Task: estimate the GGA-PBEsol result for ordered Cs0.5Rb0.5O3Cl (R3m).
Answer: calculated widest gap near the Fermi level 5.329 eV and calculated gap between filled and empty levels 5.329 eV

Q: What does GGA-PBE give for a (0 1 0) slab of ordered NiGe0.5Si0.5 (Pmc21) (11.5 Å film)?
A: The surface energy is 1.92 J/m2.

Task: estimate the AM05 result for a (11-20) slab of aluminium oxide (R3m) (6.0 Å film).
Answer: ionization energy 6.77 eV

Task: estimate the DFT-LDA result for ordered Sr1.5Ca0.5ZnWO6 (P1).
Answer: mean distance from Ca to its 8 nearest neighbours 2.522 Å

Task: estimate the PET-OMat-S (machine-learned potential) result for a germanium-on-phosphorus substitution in Zn2SrP2 (P-3m1) (1 in 12).
Answer: substitution energy 1.60 eV

Q: What does r²SCAN give for the (0001) surface of α-quartz SiO2 (P3221) (9.1 Å film)?
A: The calculated band gap is 4.45 eV.
As measured, bulk SiO2 (quartz, P3121) has a band gap of 9.0 eV (approximate).

Q: What does GGA-PBEsol give for a (1 0 0) slab of monoclinic yttrium(III) oxide (11.3 Å film)?
A: The electron affinity is 1.63 eV.
As measured, Y2O3 (Ia-3) has an electron affinity of 1.84 eV.

Q: What does HSE06@PBE give for a neutral tin-on-germanium antisite defect (next to 2 Ge, 1 Si and 1 Sn) in ordered Sn0.3Ge0.4Si0.3 (P1) (30-atom cell)?
A: The calculated widest gap near the Fermi level is 0.669 eV and the calculated gap between filled and empty levels is 0.669 eV.

Task: estimate the WC result for a (0 1 0) slab of ordered Sn0.5Si0.5O2 (P21212) (9.8 Å film).
Answer: ionization energy 6.90 eV

Task: estimate the GGA-PBEsol result for V2Ti2CN (C2/m).
Answer: density of states within about 0.4 eV of the Fermi level 0.621 states/eV per atom

Task: estimate the r²SCAN+D4 result for a (1 1 0) slab of B2 muriate of potash (Pm-3m) (7.9 Å film).
Answer: electron affinity 0.80 eV
As measured, KCl (Fm-3m) has an electron affinity of 0.4 eV.

Task: estimate the GFN1-xTB (tight binding) result for a calcium-on-silver substitution in B1 silver(I) iodide (1 in 16).
Answer: calculated widest gap near the Fermi level 1.811 eV and calculated gap between filled and empty levels 0.000 eV
In experiments on undoped AgI (cubic), the band gap is 2.8 eV.